Computed values

## Hf2Si2O5N2 in non-crystalline form, reaction Hf-O + HCl → Hf-Cl + H-O of one molecule with one Hf-O bond, at one 2.02 Å bond picked for a low transition state, with the attacked Hf bonded to 3 O and 2 N, and the leaving O to 1 Si and 1 Hf at an angle of 104° to the bond
rev-vdW-DF2 on r2SCAN+rVV10 geometries results
remark: barely checked against measurements; a learned potential made the glass; probably about 0.2 eV too low, to judge by coupled cluster on molecules; the search is unsure in glasses with a metal; the attacked bond doesn't fully break
ΔE‡ (relative to the separated gas molecule and glass): 0.36 eV
activation energy relative to the molecule's lowest-energy state next to the bond: 0.08 eV

## amorphous SiBCN with 8% H (modelled as Si28B24N54C8H10), reaction B-N + HBr → B-Br + H-N of one molecule with one B-N bond, at one 1.43 Å bond picked as typical, with the attacked B bonded to 2 N and 1 C, and the leaving N to 2 B and 1 Si at angles of 107° and 120° to the bond
r2SCAN+rVV10 results
remark: barely checked against measurements; the glass is a bond-switching model; this glass's gap and easiest reactions may be those of defects; probably about 0.2 eV too low, to judge by coupled cluster on molecules; the highest of 2 saddles; the attacked bond doesn't fully break
ΔE‡ (relative to the separated gas molecule and glass): 2.23 eV
activation energy relative to the molecule's lowest-energy state next to the bond: 2.99 eV